Computed values

a shorted capacitor of tetragonal (P4mm) BaTiO3 (001) on SrO-ended SrRuO3(001) and under Pd(001), 17 cation planes thick, ending in TiO2, cubic perovskite SrRuO3 and fcc Pd strained to fit the film, abrupt single-domain model, polarized away from the top interface by r2SCAN+rVV10 (remark: not checked against measurements; sensitive to spin; a band edge is near the Fermi level in r2SCAN+rVV10, so carriers may spill into the film) => displacement field D in the middle of the film 30.7 μC/cm2